rev-vdW-DF2 predicts that solid Ga2(C6H14NO)2(Me)4 (C6H14NO has SMILES CC(C)N([O-])C(C)C) (molecular crystal, P-1, Z = 1 per primitive cell, hypothetical packing taken from the Al analogue) has a density of 1.369 g/cm³ and a lowest optical phonon frequency at Γ of 40 1/cm. r²SCAN+rVV10 predicts that (Sr, Nb) co-doped monoclinic HfO2 (P21/c) with 6.25% Sr and 12.5% Nb on the cation sites (zero stress, one Hf26Nb4Sr2O64 special quasirandom structure (SQS)) has a density of 9.332 g/cm³ and an effective phonon frequency of the polar modes of 331 1/cm. rev-vdW-DF2 predicts that solid Pd(C11H11N2)(hfac) (C11H11N2 has SMILES Cc1cc(C)c(-c2ccccn2)[n-]1) (ordered representation of a disordered molecular crystal, in space group P21/c, primitive cell containing 4 formula units) has a density of 1.983 g/cm³ and a unit cell dimension along the unique axis of 21.394 angstrom. r²SCAN+rVV10 gives polar o-ZrO2 with 12.5% of the cations replaced by Tb and 3.12% of the O sites left vacant as compensation (zero stress, one Zr28Tb4O62 special quasirandom structure (SQS)) (remark: a more distorted form of the stress-free polar phase is lower) a density of 6.226 g/cm³ and an effective phonon frequency of the polar modes of 282 1/cm. PBEsol predicts that magnesium atoms randomly occupying copper lattice sites in Cu (#225) (5.8 defects per 100 lattice sites) has a density of 8.75 g/cm³ and a ΔV/V0 vs. the defect-free crystal with equal site count (uncertainty ≥ 0.5 percentage points) of 3.3 %. rev-vdW-DF2 predicts that Fe3(CO)9Te2 as a crystalline solid (P-1 molecular crystal with 2 formula units in the primitive unit cell) has a density of 2.891 g/cm³ and a lowest optical phonon frequency at Γ of 24 1/cm. PBEsol gives argon atoms randomly occupying rhodium lattice sites in Rh (#225) (5.8 defects per 100 lattice sites) a density of 11.9 g/cm³ and a ΔV/V0 vs. the defect-free crystal with equal site count (uncertainty ≥ 0.5 percentage points) of 3.0 %. PBEsol gives Ru72Al18N10 (amorphous) (amorphized by a melt-quench cycle) (remark: a learned potential made the glass) a density of 9.94 g/cm³. PBEsol predicts that randomly distributed Al vacancies in Al3Ni (#62) (c = 6.2/100 per lattice site, or 8% relative to Al sites only) (remark: the lattice partly rebuilt itself on relaxing; a cell changed shape, which a film might not allow; not fully relaxed) has a density of 4.09 g/cm³ and a ΔV/V0 vs. the defect-free crystal with equal site count (uncertainty ≥ 0.5 percentage points) of -6.2 %. rev-vdW-DF2 gives solid Ni(tBu-dad)2 (molecular crystal, space group P21/c) a density of 1.206 g/cm³, a unit cell dimension along the unique axis of 17.834 angstrom and a lowest optical phonon frequency at Γ of 26 1/cm. r²SCAN+rVV10 gives polar o-ZrO2 with 12.5% of the cations replaced by Eu and 3.12% of the O sites left vacant as compensation (zero stress, one Zr28Eu4O62 special quasirandom structure (SQS)) (remark: a more distorted form of the stress-free polar phase is lower) a density of 6.156 g/cm³ and an effective phonon frequency of the polar modes of 277 1/cm. rev-vdW-DF2 predicts that solid Dy(C5H5)2Cl (chain structure, space group P212121, 4 formula units per primitive cell) has a density of 2.246 g/cm³, a minimum cell length of 6.755 angstrom, an intermediate lattice parameter of 8.332 angstrom, a largest of the lattice parameters a, b and c of 17.241 angstrom and a lowest optical phonon frequency at Γ of 26 1/cm.